Computed values

ωB97X-D3(BJ) run on the gas-phase protolysis SnH2(CH3)2 + H2 → SnH3(CH3) + CH4 finished: length of the new tin–hydrogen bond in the first reaction product = 1.71 Å, MBO of the newly formed Sn–H bond in product 1 = 0.95, Sn Hirshfeld charge (first product) = 0.39 e, d(H–C) of the new bond in the second product = 1.10 Å, MBO(H–C) for the new bond in the second product = 1.00